Simulation summary

transition-state theory with Eckart tunneling on ωB97M-V//ωB97X-D3(BJ) run on vapor-phase ligand metathesis of BBr(CH2CH3)2 with Zn(C2H5)2 giving B(CH2CH3)3 and Zn(C2H5)Br (remark: not checked against measurements; overstated, as the saddle lies below the reactants) finished: log10 of the per-collision reaction probability at 100 °C in the high-pressure limit = -7.1, log10 of the per-collision reaction probability at 200 °C in the high-pressure limit = -7.1, log10 of the per-collision reaction probability at 300 °C in the high-pressure limit = -7.1, log10 of the per-collision reaction probability at 400 °C in the high-pressure limit = -7.0
ωB97M-V//ωB97X-D3(BJ) run on post-reaction complex of the gas-phase protolysis Ta(CH3O)5 + HCOOH → Ta(CH3O)4(HCOO) + CH3OH, singlet (remark: not checked against measurements) finished: enthalpy relative to the separated reactants at 298 K = -113.3 kJ/mol